{"formula": "tBuOH adsorbed on α-cristobalite SiO2(101) with 2.4 OSiMe3 and 2.4 OH per nm²", "case": "coverage 0.61 per nm², intact", "xc": "rev-vdW-DF2//r²SCAN+rVV10", "remark": "not checked against measurements; distant slab atoms move, so it may depend on the cell's size; one of several forms of this termination", "adsorption energy (negative if bound) [eV]": -0.55}
{"formula": "MoO2Cl on Mo(110)", "xc": "optB88-vdW//rev-vdW-DF2", "remark": "the same calculation in rev-vdW-DF2 missed its lab check; some starts fell apart, so it may be short-lived", "adsorption energy E_ads (negative = bound) [eV]": -5.48, "formation energy ΔE_f with respect to solid molybdenum and gaseous HCl, H2O and H2 [eV]": -4.02}
{"formula": "C2H6 adsorbed at the bare (-111) face of monoclinic HfO2", "case": "coverage 0.76 per nm², intact", "xc": "rev-vdW-DF2//r²SCAN+rVV10", "adsorption energy (negative if bound) [eV]": -0.32}
{"formula": "HfCp(NMe2)3 adsorbed on Si(100)-(2×1), with one OH and one H on each dimer, and every OH on the same side of the row", "case": "coverage 0.85 per nm², intact", "xc": "rev-vdW-DF2//r²SCAN+rVV10", "remark": "not checked against measurements", "adsorption energy (negative if bound) [eV]": -0.88}
{"formula": "adsorbed MoO2Cl2 on an unsupported MoS2 monolayer", "case": "coverage 0.72 per nm², intact", "xc": "RPA+rSE@PBEsol//r²SCAN+rVV10", "remark": "not checked against measurements", "adsorption energy (negative if bound) [eV]": -0.44}
{"formula": "MoCl5 adsorbed on bare TiN(100)", "case": "coverage 0.86 per nm², intact", "xc": "rev-vdW-DF2", "remark": "the same calculation in r2SCAN+rVV10 missed its lab check", "adsorption energy (negative if bound) [eV]": -5.74}
{"formula": "BCl3 on β-Si3N4(0001) with surface coverages of 6.0 NH2/nm² and 6.0 NH/nm²", "case": "coverage 0.67 per nm², intact", "xc": "CCSD(T)-corrected RPA+rSE//r²SCAN+rVV10", "remark": "not checked against measurements", "adsorption energy (negative if bound) [eV]": -1.64}
{"formula": "Zn(C2H5)(hfac)(ads) on Rh(111)", "case": "hfac: hexafluoroacetylacetonate", "xc": "rev-vdW-DF2", "remark": "this method missed its lab check", "adsorption energy E_ads (negative = bound) [eV]": -2.57, "energy of formation from Zn(s), CH4(g), H2O(g), HF(g) and H2(g) [eV]": 8.70}
{"formula": "NO adsorbed on the fluorinated α-Al2O3(0001) surface with a bridging F density of 15.3 nm⁻²", "case": "coverage 0.73 per nm², intact", "xc": "r²SCAN+rVV10", "remark": "not checked against measurements", "adsorption energy (negative if bound) [eV]": -0.12}
{"formula": "HCHO on Ir(211)", "xc": "r²SCAN+rVV10//rev-vdW-DF2", "remark": "the same calculation in rev-vdW-DF2 missed its lab check", "adsorption energy E_ads (negative = bound) [eV]": -2.05, "formation energy E_f with respect to gaseous CH4, H2O and H2 [eV]": 0.56}
{"formula": "cymene adsorbed on Ru(0001)", "case": "cymene: p-cymene", "xc": "r²SCAN+rVV10//rev-vdW-DF2", "remark": "the same calculation in rev-vdW-DF2 missed its lab check", "adsorption energy E_ads (negative = bound) [eV]": -3.25, "formation energy ΔE_f with respect to gaseous CH4 and H2 [eV]": 6.60}
{"formula": "AlCpCl2 adsorbed on Al/Sc-terminated Al3Sc(111)", "xc": "RPBE//rev-vdW-DF2", "remark": "the same calculation in rev-vdW-DF2 missed its lab check; some starts fell apart, so it may be short-lived", "adsorption energy E_ads (negative = bound) [eV]": -0.56, "formation energy ΔE_f with respect to solid aluminum and gaseous CH4, HCl and H2 [eV]": 3.86}
{"formula": "CH4 on the fluorinated rutile TiO2(110) surface carrying 5.2 terminal and 5.2 bridging F atoms per nm²", "case": "coverage 0.87 per nm², intact", "xc": "RPBE-D3//r²SCAN+rVV10", "remark": "not checked against measurements; depends on the slab's thickness; the surface is metastable, as it has a lower form", "adsorption energy (negative if bound) [eV]": -0.15}
{"formula": "SiH2I2 adsorbed on the silicon-terminated (112) face of tetragonal MoSi2 already carrying 16.9 silicon adatoms per square nanometer", "case": "1.24 nm² cell", "xc": "rev-vdW-DF2", "remark": "this method missed its lab check on clean surfaces; the surface itself rearranges; the layer rearranges into a lower form than its reference; the layer has a lower arrangement that the search missed", "adsorption energy E_ads (negative = bound) [eV]": -0.67, "coverage-induced change in adsorption energy from the clean surface (positive if weaker) [eV]": -0.04}
{"formula": "Ti(NMe2)4 adsorbed on bare Ge(100), with buckled dimers (p(2×2))", "case": "coverage 0.78 per nm², intact", "xc": "ωB97M-V//r²SCAN+rVV10", "remark": "the same calculation in r2SCAN+rVV10 missed its lab check", "adsorption energy (negative if bound) [eV]": -2.35}
{"formula": "HCl on clean Ta(110)", "case": "coverage 0.81 per nm², intact", "xc": "vdW-DF2", "remark": "the same calculation in r2SCAN+rVV10 missed its lab check; at best metastable, as a reacted form is lower in r2SCAN+rVV10", "adsorption energy (negative if bound) [eV]": -0.19}